Calculated properties

r²SCAN+rVV10 predicts that the etch step (*Ge)2(*GeH)Ge(SH) + HCl(g) → (*Ge)2GeCl(SH) + *GeH2 (HCl breaking the Ge-Ge dimer bond) on SH,H-co-terminated Ge(100)-(2×1), one SH and one H per dimer, with same-side placement of every SH in the row (site Ge coordinated initially by S (2.26 Å) plus Ge (2.45, 2.46, 2.50 Å), 1.28 nm² surface cell) has a Ge-Cl separation at the saddle point (bond formed in the reaction) of 3.26 Å, a Ge-H separation at the saddle point (bond formed in the reaction) of 1.79 Å, a Cl-H separation at the saddle point (bond broken in the reaction) of 1.88 Å, a Ge–Ge distance at the saddle point, bond broken by the reaction of 3.08 Å and a lower bound on the imaginary frequency of the first-order saddle point of 690 1/cm.

r²SCAN+rVV10 gives the removal of one surface atom as Nb(g) on formerly bare NbN(100) after exchanging 7.7 N per nm² for F at 3 F per N (0.78 nm² surface cell) (remark: not checked against measurements; a rebuilt layer, which a real surface needn't reach; an upper bound; its electronic state is in doubt; r2SCAN+rVV10's magnetism here may be an artefact; the slab may be too thin) a minimum removal energy over the sites sampled, any ligands coming from the surface of 9.37 eV.

RPBE//rev-vdW-DF2 gives the H abstraction step Mo((CH₃)₃CN)2Cl₂* → Mo(CH₃C(CH₂)(CH₃)N)((CH₃)₃CN)Cl₂* + H* on molybdenum(110) at an Cl precoverage of 6.8 nm⁻² (surface cell area 1.75 nm²) (remark: a ligand has nearly left the adsorbed molecule; the reactant is unbound in this method, so this means little) an E_a from the adsorbed reactant of 1.72 eV.

r²SCAN+rVV10 predicts that the reaction Si-CH3 + H2S → Si-SH + CH4 of one molecule with one Si-CH3 bond in p-OSG (SiCOH) with 2 CH3 per 3 Si (cell composition Si₂₇C₁₈O₄₅H₅₄) (at one 1.84 Å bond picked for a low product, with the attacked Si bonded to 3 O and 1 C, and the leaving C to 3 H and 1 Si at angles of 109°, 111° and 113° to the bond, with the molecule beside it, before it reacts) (remark: the glass is a bond-switching model) has a separation between the Si under attack and the departing C of 1.84 Å, a separation between the Si under attack and the incoming molecule's S of 4.33 Å, a r(S_mol···H_transferred) of 1.35 Å and a leaving C–transferred H separation of 3.03 Å.